Al$_{6}$N$_{3}$As$_{2}$P [P31m] was studied in RPBE+D3, where its density of states within about 0.4 eV of the Fermi energy equals 0.086 states/eV per atom.

Tin on the aluminum site (Sn$_{\mathrm{Al}}$) (next to 8 Al, 3 Hf and 1 Nb) in Al$_{6}$NbHf [C2/m] (1 in every 18 substituted) was studied in DFT-PBE, where its density of states within about 0.4 eV of the Fermi energy equals 0.240 states/eV per atom.

Within DFT-PBEsol, the NiPtGe$_{2}$ (1 0 0) surface [Pmn2$_{1}$] (slab thickness = 7.2 Å) is found to have a density of states within about 0.4 eV of the Fermi energy of 0.504 states/eV per atom.

Within DFT (LDA), F substituting for C in HfZrC2 [R-3m] (1 in 14) is found to have a density of states within about 0.4 eV of the Fermi energy of 0.198 states/eV per atom.